formula & symmetry & case & expt. & method & result \\
\hline
(10-10)-oriented hexagonal Sc$_{2}$ReTc$_{3}$ surface & P6$_{3}$/mmc & - & - & r2SCAN & work function Φ 3.6 eV \\
monoclinic Cd$_{2}$Si$_{3}$Se$_{7}$S & Cm & - & - & r2SCAN & bulk elastic modulus 16 GPa \\
(1 0 0)-oriented orthorhombic BaLa$_{2}$O$_{4}$ surface & Pnma & - & - & r2SCAN & surface energy γ 0.8 J/m² \\
monoclinic Lu$_{7}$BiMo$_{4}$O$_{24}$ & C2 & - & - & r2SCAN+U & G 52 GPa; elastic modulus 137 GPa \\
ScAsS & P3m1 & spin-orbit: if heavy & - & isotropic Eliashberg theory in r2SCAN & T$_{c}$ (iso. Eliashberg, r2SCAN, incl. any SOC correction) 0.2 K \\
tetragonal TeO$_{2}$ & P-42$_{1}$m & - & TeO2 (amorphous): Young's modulus 50.7 GPa (298 K, ultrasonic); TeO2 (tetragonal, P41212): shear modulus 18.99 GPa (298 K, Hill average from single-crystal constants, ultrasonic pulse) & r2SCAN & G 23 GPa; elastic modulus 57 GPa \\
tetragonal ZnTiN$_{2}$ & P-4m2 & temperature: 300, grain: 20 & - & Boltzmann equation in PET-MAD, on a structure that the potential relaxed and DFT didn't & off-diagonal fraction κ$_{OD}$/κ$_{L}$ at room temperature (phonon Boltzmann transport, MLFF) 0.36 %; 4ph share of the total scattering rate of heat-carrying phonons at room temperature (phonon BTE with an ML potential) 4.6 %; phonon mean free path at 50% cumulative lattice thermal conductivity at room temperature (BTE, machine-learning potential) 131.4 nm; BTE-calculated a-axis lattice thermal conductivity κ$_{L}$ at room temperature using a machine learning potential (MLP) 47.71 W m⁻¹ K⁻¹; lattice thermal conductivity along the b axis at room temperature from the Boltzmann transport equation with a machine-learning potential 47.71 W m⁻¹ K⁻¹; c-axis lattice thermal conductivity at room temperature from the Boltzmann transport equation with a machine-learned potential 33.38 W m⁻¹ K⁻¹ \\
Sr2Te5Cl2 & Cmcm & wavelength: 633, thickness: 10 & - & r2SCAN, for the best-conducting or the mean polarisation & lowest plasmon energy ħω_p (highest-conductivity or averaged polarization) 4.05 eV \\